Crystal	Symmetry	Case	Method	ρλ figure of merit for c-axis transport [10⁻¹⁶ Ω m²]
AlB2-type HfB2	P6/mmm	at 5 GPa	r2SCAN	23.02